Simulation summary

IrRuSi4 (space group R-3m, rhombohedral) was studied in optB88-vdW, where its density of states within about 0.2 eV of the Fermi energy equals 0.403 states/eV per atom.

Within GGA-PBE, the (100) surface of La2Sb (space group I4/mmm) (4.6 Å film) is found to have a density of states within about 0.2 eV of the Fermi energy of 1.663 states/eV per atom.

Within GGA-PBEsol, a (11-20) slab of BCSc (space group P6_3/mmc, hexagonal) (4.4 Å film) is found to have a density of states within about 0.2 eV of the Fermi energy of 0.479 states/eV per atom.

Within PW91, a (010) slab of SiWZr (space group Ima2, orthorhombic) (6.2 Å film) is found to have a density of states within about 0.2 eV of the Fermi energy of 1.116 states/eV per atom.